Simulation summary

## cubic MgO in Fm-3m, N incorporated on the O sublattice, charge +1, spin 1, about D3d symmetry, nucleus: Mg with 5 O at 2.01 to 2.10 Å and 1 N at 2.22 Å, 2.22 Å from the atom with the most spin, mean of 6 alike
PBEsol on HSE06 geometries results
quadrupole coupling eQVzz/h of ²⁵Mg: 0.31 MHz
net spin on the atom (in its Voronoi cell): 0.010 electrons

## low quartz (SiO2), complex formed by Mg incorporated on the Si sublattice and N incorporated on the O sublattice, charge +1, spin 1, about C1 symmetry, nucleus: Mg with 4 O at 1.84 to 2.19 Å, part of the defect, 3.49 Å from the atom with the most spin
DD-PBE0 on HSE06 geometries results
quadrupole coupling eQVzz/h of ²⁵Mg: 22.3 MHz
net spin on the atom (in its Voronoi cell): 0.000 electrons

## monoclinic HfO2, complex formed by Mg incorporated on the Hf sublattice and a missing O atom, charge -1, spin 1/2, on the O site with 3 Hf at a mean 2.08 Å, about C1 symmetry, nucleus: Mg with 6 O at 2.03 to 2.33 Å, part of the defect, 4.15 Å from the atom with the most spin
PBEsol on HSE06 geometries results
quadrupole coupling eQVzz/h of ²⁵Mg: 7.52 MHz
net spin on the atom (in its Voronoi cell): 0.068 electrons

## InGaZnO4 in P2/m, Mg on Zn's site next to interstitial O, Ga and Zn ordered in rows, charge +1, spin 1/2, about Cs symmetry, nucleus: Mg with 6 O at 1.97 to 2.13 Å, part of the defect, 2.12 Å from the atom with the most spin
HSE06 hybrid DFT results
quadrupole coupling eQVzz/h of ²⁵Mg: 4.75 MHz
field-gradient asymmetry η: 0.83
net spin on the atom (in its Voronoi cell): -0.004 electrons
net s spin on the atom (in its PAW sphere): -0.001 electrons
net p spin on the atom (in its PAW sphere): -0.002 electrons

## corundum (Al2O3), complex formed by Mg incorporated on the Al sublattice and H at an interstitial site, charge -1, spin 1/2, about C3 symmetry, nucleus: Mg with 1 H at 1.90 Å and 6 O at 1.99 to 2.07 Å, part of the defect, 1.9 Å from the atom with the most spin
HSE06 hybrid DFT results
remark: this charge is never the stable one
quadrupole coupling eQVzz/h of ²⁵Mg: 0.37 MHz
net spin on the atom (in its Voronoi cell): 0.006 electrons
net s spin on the atom (in its PAW sphere): -0.001 electrons
net p spin on the atom (in its PAW sphere): 0.002 electrons
net d spin on the atom (in its PAW sphere): 0.004 electrons

## 4H-SiC in P63mc, Mg on Si's site, 4H polytype, charge -1, spin 1/2, on the quasi-cubic site of Si, about Cs symmetry, nucleus: Mg with 4 C at 2.06 to 2.18 Å, part of the defect, 2.18 Å from the atom with the most spin
PBEsol on HSE06 geometries results
remark: a mean over unlike nuclei or directions
quadrupole coupling eQVzz/h of ²⁵Mg: 11.8 MHz
net spin on the atom (in its Voronoi cell): 0.044 electrons